Formula	Space group	System	Theory	Work function [eV]
PdFe₂(100) slab	No. 227	-	r²SCAN	4.1
HfY₂N₃(131) slab	No. 12	-	r²SCAN	1.6
Co₅Ge₂B(321) slab	No. 140	-	r²SCAN	4.6
FeRu3Si4	R-3m	(11-20) surface, no spin	r²SCAN	5.0
GaHf4Ge3Te4	P-42m	(001) surface	r²SCAN	4.7
IrPt₄Se₄(001) slab	No. 14	-	r²SCAN	5.3
L10 PtNi(001) slab	No. 123	-	r²SCAN	4.2
Hf₆O(0001) slab	No. 148	-	r²SCAN	4.2
LiCu3	Pm-3m	(111) surface	r²SCAN	4.0
Hf₂Te₃(11-20) slab	No. 148	-	r²SCAN+rVV10	4.6
Ti₃Si(30-31) slab	No. 194	-	r²SCAN	4.0
GaIn₈Ag₃(001) slab	No. 5	-	r²SCAN	4.2
platinum(II) sulfide(11-22) slab	No. 180	-	r²SCAN	5.5
Na8CaPd	Cmcm	(101) surface	r²SCAN	2.9
Nb6IrSi	Pm-3	(211) surface	r²SCAN	4.0
Ni₂₈Nb₄Ta₅(100) slab	No. 11	-	r²SCAN	4.7
BeCrNdB₃(201) slab	No. 65	-	r²SCAN	3.8
La3CuN3	P4/mmm	(210) surface	r²SCAN	2.2
IrBaCs₂(001) slab	No. 63	-	r²SCAN+rVV10	1.9
Sc₄Ge₂O₄Te(100) slab	No. 15	-	r²SCAN	5.8
Be₃Co₃SiB₂(10-10) slab	No. 189	non-spin-polarized	GGA-PBEsol	4.7
VB₄(001) slab	No. 71	-	r²SCAN	4.1
Au₂Li(01-12) slab	No. 166	-	r²SCAN+rVV10	3.4
AlYO(103) slab	No. 129	-	r²SCAN	3.5